Calculated properties

When SiGe5N8 (space group I-4) is calculated with revTPSS (remark: doubtful: it includes the strain energy of another functional's geometry), the energy of mixing from Si3N4 and Ge3N4 in the I-43d structure is 3.129 meV/atom. When Si5GeN8 (space group I-4) is calculated with WC (remark: doubtful: it includes the strain energy of another functional's geometry), the energy of mixing from Si3N4 and Ge3N4 in the I-43d structure is 3.792 meV/atom.